First-principles data

formula; space group; case; method; remark; Fe defect formation energy (reference: elemental bulk Fe) [eV]
IrSi; Pnma; interstitial Fe; PBEsol on r2SCAN geometries; not checked against measurements; 1.19